the transition state of the gas-phase protolysis WOF4 + H2O2 → WO(OOH)F3 + HF, singlet path | ωB97X-D3(BJ) | magnitude of the imaginary vibrational frequency 642 cm⁻¹ | sum of Hirshfeld atomic charges Σq over the fragment from reactant 1 -0.09 e
the transition state of the gas-phase protolysis AlH(C2H5)2 + H2 → AlH2(C2H5) + C2H6, singlet path | ωB97X-D3(BJ) | magnitude of the imaginary vibrational frequency 1378 cm⁻¹ | r(Al–H) for the extra bond linking the two reactants 1.65 Å | bond order (Mayer) of the additional Al···H bonding interaction between the reactants 0.31 | sum of Hirshfeld atomic charges Σq over the fragment from reactant 1 0.02 e
transition state of the gas-phase ligand exchange Mo(CH2CHCH2)Cp(CO)2 + GeH4 → MoHCp(CO)2 + GeH3CH2CHCH2, singlet channel, step 2 out of 2 | ωB97X-D3(BJ) | magnitude of the imaginary vibrational frequency 220 cm⁻¹ | r(Mo–Ge) for the extra bond linking the two reactants 2.86 Å | bond order (Mayer) of the additional Mo···Ge bonding interaction between the reactants 0.34 | sum of Hirshfeld atomic charges Σq over the fragment from reactant 1 0.08 e
gas-phase protonolysis TS for IrF6 + H2O2 → Ir(OOH)F5 + HF, quartet PES | ωB97X-D3(BJ) | magnitude of the imaginary vibrational frequency 163 cm⁻¹ | sum of Hirshfeld atomic charges Σq over the fragment from reactant 1 -0.26 e | sum of atomic spin populations over the first reactant 1.99
gas-phase protonolysis TS for BBr2NH2 + NH3 → BBr(NH2)2 + HBr, along the singlet reaction coordinate | ωB97X-D3(BJ) | magnitude of the imaginary vibrational frequency 221 cm⁻¹ | sum of Hirshfeld atomic charges Σq over the fragment from reactant 1 -0.36 e
gas-phase protonolysis TS for Si(OCH3)(OH)3 + H2O → Si(OH)4 + CH3OH, along the singlet reaction coordinate | ωB97X-D3(BJ) | magnitude of the imaginary vibrational frequency 860 cm⁻¹ | sum of Hirshfeld atomic charges Σq over the fragment from reactant 1 -0.02 e
transition state in the aqueous cleavage of Hf-O in the Hf(OH)3-OHf(OH)3 model cluster of HfO2 by the OH⁻ ion, 4 further explicit waters, etchant at 1 mol/L, hydrolysis; at this point: Hf-O breaks | B3LYP-D4/C-PCM | magnitude of the imaginary vibrational frequency 75 cm⁻¹
the transition state of the gas-phase ligand exchange Ni(acac)2 + SiH2I2 → Ni(acac)I + SiH2IOC(CH3)(CHC(CH3)(O)), triplet path; acac: acetylacetonate | ωB97X-D3(BJ) | magnitude of the imaginary vibrational frequency 84 cm⁻¹ | r(O–Si) for the extra bond linking the two reactants 2.35 Å | bond order (Mayer) of the additional O···Si bonding interaction between the reactants 0.21 | sum of Hirshfeld atomic charges Σq over the fragment from reactant 1 0.24 e | sum of atomic spin populations over the first reactant 1.89
transition state of the gas-phase ligand exchange SiH2(CH3)(N(CH3)2) + SiH4 → SiH3N(CH3)2 + SiH3CH3, along the singlet reaction coordinate | ωB97X-D3(BJ) | magnitude of the imaginary vibrational frequency 482 cm⁻¹ | Si-Si bond length, additional bond between the reaction partners 2.58 Å | Si–Si Mayer bond order (additional bond between the reactants) 0.31 | sum of Hirshfeld atomic charges Σq over the fragment from reactant 1 0.07 e
transition state of the gas-phase protolysis Al(CH3CH(CH3)O)(CH3)(NH2) + NH3 → Al(CH3CH(CH3)O)(NH2)2 + CH4, along the singlet reaction coordinate | ωB97X-D3(BJ) | magnitude of the imaginary vibrational frequency 1489 cm⁻¹ | r(Al–H) for the extra bond linking the two reactants 1.80 Å | bond order (Mayer) of the additional Al···H bonding interaction between the reactants 0.18 | sum of Hirshfeld atomic charges Σq over the fragment from reactant 1 -0.04 e
gas-phase protonolysis TS for Mo(CH3O)2Cl3 + CH3OH → Mo(CH3O)3Cl2 + HCl, doublet-state reaction | ωB97X-D3(BJ) | magnitude of the imaginary vibrational frequency 90 cm⁻¹ | sum of Hirshfeld atomic charges Σq over the fragment from reactant 1 0.05 e | sum of atomic spin populations over the first reactant 0.93
saddle point for the gas-phase MoOF4 + SiH2I2 → MoOF3I + SiH2FI ligand-exchange reaction, along the singlet reaction coordinate | ωB97X-D3(BJ) | magnitude of the imaginary vibrational frequency 73 cm⁻¹ | sum of Hirshfeld atomic charges Σq over the fragment from reactant 1 -0.11 e
the transition state of the gas-phase ligand exchange TaH3Cp2 + SiH2Cl2 → TaH2Cp2Cl + SiH3Cl, singlet path | ωB97X-D3(BJ) | magnitude of the imaginary vibrational frequency 103 cm⁻¹ | r(Ta–Si) for the extra bond linking the two reactants 3.40 Å | bond order (Mayer) of the additional Ta···Si bonding interaction between the reactants 0.13 | sum of Hirshfeld atomic charges Σq over the fragment from reactant 1 0.38 e
saddle point for the gas-phase SnH(CH3)3 + BH3 → SnH2(CH3)2 + BH2CH3 ligand-exchange reaction, along the singlet reaction coordinate | ωB97X-D3(BJ) | magnitude of the imaginary vibrational frequency 277 cm⁻¹ | r(Sn–B) for the extra bond linking the two reactants 2.69 Å | bond order (Mayer) of the additional Sn···B bonding interaction between the reactants 0.17 | sum of Hirshfeld atomic charges Σq over the fragment from reactant 1 0.25 e
the transition state of the gas-phase oxidative addition Ru(CH2CHCHCH2)(CO)2 + CH4 → RuH(CH2CHCHCH2)(CH3)(CO)2, singlet path, step 2 of 2 | ωB97X-D3(BJ) | magnitude of the imaginary vibrational frequency 752 cm⁻¹ | sum of Hirshfeld atomic charges Σq over the fragment from reactant 1 0.10 e
transition state for the gas-phase abstraction reaction Al(C2H5)3 + CF3 → Al(C2H4)(C2H5)2 + CHF3, doublet-state reaction | ωB97X-D3(BJ) | magnitude of the imaginary vibrational frequency 1167 cm⁻¹ | r(Al–F) for the extra bond linking the two reactants 2.26 Å | bond order (Mayer) of the additional Al···F bonding interaction between the reactants 0.17 | sum of Hirshfeld atomic charges Σq over the fragment from reactant 1 -0.06 e | sum of atomic spin populations over the first reactant 0.47
the transition state of the gas-phase ligand exchange TiCpCl3 + Al(CH3)3 → Ti(CH3)Cl3 + Al(CH3)2Cp, singlet path, step 2 of 2 | ωB97X-D3(BJ) | magnitude of the imaginary vibrational frequency 60 cm⁻¹ | sum of Hirshfeld atomic charges Σq over the fragment from reactant 1 -0.11 e
gas-phase protonolysis TS for BBr3 + HN(CH3)2 → BBr2N(CH3)2 + HBr, along the singlet reaction coordinate | ωB97X-D3(BJ) | magnitude of the imaginary vibrational frequency 252 cm⁻¹ | sum of Hirshfeld atomic charges Σq over the fragment from reactant 1 -0.33 e
the transition state of the gas-phase protolysis Cu(iPr-amd) + (CH3)3CNH2 → Cu((CH3)3CNH) + HiPr-amd, singlet path; HiPr-amd: N,N'-diisopropylacetamidine, iPr-amd: N,N'-diisopropylacetamidinate | ωB97X-D3(BJ) | magnitude of the imaginary vibrational frequency 1352 cm⁻¹ | sum of Hirshfeld atomic charges Σq over the fragment from reactant 1 0.11 e
gas-phase protonolysis TS for Ru(OH)2Cl2 + H2O → Ru(OH)3Cl + HCl, along the singlet reaction coordinate | ωB97X-D3(BJ) | magnitude of the imaginary vibrational frequency 1066 cm⁻¹ | sum of Hirshfeld atomic charges Σq over the fragment from reactant 1 -0.10 e
gas-phase protonolysis TS for Rh(CH2CHCH2)(CO)2 + CH3CH2OH → Rh(CH3CH2O)(CO)2 + CH3CHCH2, along the singlet reaction coordinate | ωB97X-D3(BJ) | magnitude of the imaginary vibrational frequency 1180 cm⁻¹ | sum of Hirshfeld atomic charges Σq over the fragment from reactant 1 0.07 e
third transition state in the aqueous cleavage of the Al-O bond of Al(OH)2(H2O)-OSi(OH)3 (a cluster model of a silicate of Al) by H3PO4, 3 further explicit waters, etchant at 1 mol/L, a path on which the metal first binds the new group; at this point: 2 H transfers | B3LYP-D4/C-PCM | magnitude of the imaginary vibrational frequency 770 cm⁻¹
second transition state in the aqueous cleavage of the Mo-O bond of MoO2(OH)-OMoO2OH (a cluster model of MoO3) by HO2⁻ (keeping its O-O bond), 3 further explicit waters, etchant at 1 mol/L, a path on which the metal first binds the new group; at this point: H transfer | B3LYP-D4/C-PCM | magnitude of the imaginary vibrational frequency 413 cm⁻¹
the transition state of the gas-phase protolysis NbF5 + CH3C(O)OH → Nb(CH3C(O)O)F4 + HF, singlet path | ωB97X-D3(BJ) | magnitude of the imaginary vibrational frequency 182 cm⁻¹ | sum of Hirshfeld atomic charges Σq over the fragment from reactant 1 0.02 e
transition state of the gas-phase reaction Ru(acac)2(CO) + SiH3NHSiH3 → RuH(N(SiH3)2)(acac)2(CO), singlet path; second reactant: a molecular model of an imide bridge; surface modeled: silicon nitride; acac: acetylacetonate | ωB97X-D3(BJ) | magnitude of the imaginary vibrational frequency 201 cm⁻¹ | r(C–H) for the extra bond linking the two reactants 1.37 Å | bond order (Mayer) of the additional C···H bonding interaction between the reactants 0.40 | sum of Hirshfeld atomic charges Σq over the fragment from reactant 1 0.42 e
saddle point for the gas-phase Pt(CH3)Cl(CO)2 + Al(CH3)3 → Pt(CH3)2(CO)2 + Al(CH3)2Cl ligand-exchange reaction, along the singlet reaction coordinate | ωB97X-D3(BJ) | magnitude of the imaginary vibrational frequency 130 cm⁻¹ | sum of Hirshfeld atomic charges Σq over the fragment from reactant 1 0.27 e
saddle point for the gas-phase WBr5 + SiH(CH3)3 → WHBr4 + SiBr(CH3)3 ligand-exchange reaction, doublet-state reaction | ωB97X-D3(BJ) | magnitude of the imaginary vibrational frequency 132 cm⁻¹ | r(W–Si) for the extra bond linking the two reactants 3.30 Å | bond order (Mayer) of the additional W···Si bonding interaction between the reactants 0.14 | sum of Hirshfeld atomic charges Σq over the fragment from reactant 1 -0.13 e | sum of atomic spin populations over the first reactant 1.00
the transition state of the gas-phase oxidative addition Rh(Me-amd)(CO)2 + CH3OH → RhH(Me-amd)(CH3O)(CO)2, singlet path; Me-amd: N,N'-dimethylacetamidinate | ωB97X-D3(BJ) | magnitude of the imaginary vibrational frequency 1249 cm⁻¹ | sum of Hirshfeld atomic charges Σq over the fragment from reactant 1 0.19 e
transition state of the gas-phase reaction Hf(CH3)2Cp2 + Si(CH3)(OSiH3)3 → Hf(CH3)3Cp + Si(OSiH3)3(cyclo[CHCHCHCHCH]), singlet path; second reactant: a molecular model of a methyl; surface modeled: a low-k organosilicate | ωB97X-D3(BJ) | magnitude of the imaginary vibrational frequency 176 cm⁻¹ | r(Hf–H) for the extra bond linking the two reactants 2.38 Å | bond order (Mayer) of the additional Hf···H bonding interaction between the reactants 0.12 | r(Hf–O) for the extra bond linking the two reactants 2.30 Å | bond order (Mayer) of the additional Hf···O bonding interaction between the reactants 0.27 | sum of Hirshfeld atomic charges Σq over the fragment from reactant 1 0.10 e
saddle point for the gas-phase RhCl3 + GeH4 → RhHCl2 + GeH3Cl ligand-exchange reaction, singlet channel, step 2 out of 2 | ωB97X-D3(BJ) | magnitude of the imaginary vibrational frequency 98 cm⁻¹ | r(Rh–Ge) for the extra bond linking the two reactants 2.66 Å | bond order (Mayer) of the additional Rh···Ge bonding interaction between the reactants 0.37 | sum of Hirshfeld atomic charges Σq over the fragment from reactant 1 -0.19 e
gas-phase transition state of IrH(PF3)3 + N2O -> IrH(O)(PF3)3 + N2 (O transfer), elementary step 1/2, S = 1 spin surface | ωB97X-D3(BJ) | magnitude of the imaginary vibrational frequency 660 cm⁻¹ | sum of Hirshfeld atomic charges Σq over the fragment from reactant 1 0.08 e | sum of atomic spin populations over the first reactant 1.66
gas-phase protonolysis TS for Mo(OH)Cl4 + H2O → Mo(OH)2Cl3 + HCl, doublet-state reaction | ωB97X-D3(BJ) | magnitude of the imaginary vibrational frequency 579 cm⁻¹ | sum of Hirshfeld atomic charges Σq over the fragment from reactant 1 0.00 e | sum of atomic spin populations over the first reactant 1.00